Calculated properties

gaseous Ga(allyl)⁺, doublet, cation of: (allyl)gallium
functional: ωB97X-D3(BJ)
minimum Ga–C distance between central atom and ligand: 2.704 Å
maximum centre-to-ligand Ga–C distance: 2.776 Å

gaseous GaMe2(NCO)⁺, doublet, cation of: (isocyanato)dimethylgallium
functional: ωB97X-D3(BJ)
minimum Ga–C distance between central atom and ligand: 1.927 Å
maximum centre-to-ligand Ga–C distance: 2.275 Å
r(Ga-N): 1.762 Å
bond angle ∠(C–Ga–C): 107 °
narrowest C–Ga–N angle: 104 °
largest C–Ga–N bond angle: 149 °

gaseous Ga(MeCp)Me⁺, singlet, cation of: methyl(methylcyclopentadienyl)gallium
functional: ωB97X-D3(BJ)
minimum Ga–C distance between central atom and ligand: 1.923 Å
maximum centre-to-ligand Ga–C distance: 2.180 Å
C-Ga-MeCp angle: 180 degrees

gaseous GaCpMe2, name: (cyclopentadienyl)dimethylgallium
functional: ωB97X-D3(BJ)
minimum Ga–C distance between central atom and ligand: 1.955 Å
maximum centre-to-ligand Ga–C distance: 3.144 Å
bond angle ∠(C–Ga–C): 125 °
minimum C–Ga–Cp angle: 98 °
θ_max(C–Ga–Cp): 137 °

gaseous Ga(C5Me5)Me⁺, singlet, cation of: methyl(pentamethylcyclopentadienyl)gallium
functional: ωB97X-D3(BJ)
minimum Ga–C distance between central atom and ligand: 1.925 Å
maximum centre-to-ligand Ga–C distance: 2.150 Å
C-Ga-C5Me5 angle: 180 degrees

gaseous GaMe2(vinyl), name: dimethyl(vinyl)gallium
functional: ωB97X-D3(BJ)
minimum Ga–C distance between central atom and ligand: 1.959 Å
maximum centre-to-ligand Ga–C distance: 1.970 Å
min ∠C-Ga-C: 119 °
maximum C-Ga-C angle: 121 °